Computed values

cubic SnPtMg(1 1 1) (space group F-43m, no. 216) was studied in DFT-r2SCAN, where its ΔE‡_diss from H2O(g) (r²SCAN) equals 0.00 eV, its kinetic barrier to dissociation of surface-bound H2O with the r2SCAN meta-GGA equals 0.48 eV, its energy of the H2O dissociation transition state with the r2SCAN functional equals -0.32 eV, its r2SCAN molecular adsorption energy of H2O equals -0.80 eV and its r2SCAN final-state (FS) energy of H2O split into neighbouring adsorbates equals -1.03 eV.